Simulation summary

DFT-r2SCAN gives GePd5 (#12) a C11 of 274 GPa, a C12 of 117 GPa, a C13 of 132 GPa, a C22 of 242 GPa, a C23 of 154 GPa and a C33 of 218 GPa.
DFT-r2SCAN gives O3SbSr (#14) a C11 of 209 GPa, a C12 of 116 GPa, a C13 of 95.6 GPa, a C22 of 208 GPa, a C23 of 89.9 GPa and a C33 of 228 GPa.
DFT-r2SCAN predicts that Pd3Cu3Al2 (Pmmm) has a C44 of 90.1 GPa, a C55 of 92.9 GPa and a C66 of 95.0 GPa.
DFT-r2SCAN predicts that BaO3Pd2 (#141) has a C11 of 161 GPa, a C12 of 46.8 GPa, a C13 of 90.9 GPa, a C33 of 246 GPa, a C44 of 22.6 GPa and a C66 of 14.5 GPa.